Computed values

r2SCAN+rVV10//rev-vdW-DF2 run on MeCp(ads) + O(ads) → cyclo[C(CH2)CHCHCHCH](ads) + OH(ads) on Ir(100) (remark: the same calculation in rev-vdW-DF2 missed its lab check; the barrier may be too low, as DFT didn't follow the whole path) finished: energy barrier measured from the isolated adsorbed reactants = 0.71 eV
r2SCAN+rVV10//rev-vdW-DF2 run on the reaction Ru(EtCp)(dmpd)* + O* → Ru(EtCp)* + CH3C(CH2)CHC(CH3)CH2O* on Ru(0001) precovered with 7.5 O per nm², 1.59 nm² cell, dmpd: 2,4-dimethylpentadienyl (remark: the same calculation in rev-vdW-DF2 missed its lab check on clean surfaces' barriers; the barrier may be too low, as DFT didn't follow the whole path; the path may rise further; only an estimate, as no saddle converged) finished: energy barrier measured from the isolated adsorbed reactants = 3.25 eV
rev-vdW-DF2 run on reaction Ti(N(CH3)2)Cp(NH)* + H* → TiCp(NH)* + HN(CH3)2* on N/Ti-terminated TiN(100) (remark: this method missed its lab check; the saddle is only one stage's, and another may be higher; DFT didn't follow the whole path) finished: energy barrier measured from the isolated adsorbed reactants = 1.44 eV